Computed values

[r2SCAN+rVV10] PdSeS (P3m1, #156): reflectance trough wavelength = 740 nm, dip reflectivity R_dip = 61 %
[r2SCAN+rVV10] HgTl2SiS4 (I-42m, #121): E_above_hull = 23 meV atom⁻¹, cohesion energy = 3.38 eV per atom, density = 6.56 g/cm^3, spin-orbit-corrected formation energy per atom = -0.519 eV per atom
[r2SCAN] Al2GaSc (P4/mmm, #123): magnitude of the Ga quadrupole coupling constant = 24.3 MHz, highest NQR transition frequency for Ga = 12.1 MHz, principal component of the electric field gradient at the aluminum site = 2.00 ×10²¹ V/m², EFG asymmetry (Al) = 0.59, magnitude of the Al quadrupole coupling constant = 7.08 MHz, highest NQR transition frequency for Al = 2.01 MHz
[r2SCAN+rVV10] (H3O)2HfF6 (C2/c): average Bader volume of Hf = 9.1 Å^3, average Bader volume of O = 17.0 Å^3, average Bader volume of H = 1.2 Å^3, average Bader volume of F = 13.9 Å^3